Computed values

KPd₂Se₃ in P3̄m1
functional: r2SCAN
mass density: 5.24 g/cc
E_hull (compound itself excluded from the hull): 5 meV atom⁻¹
cohesive energy Ec: 3.47 eV/atom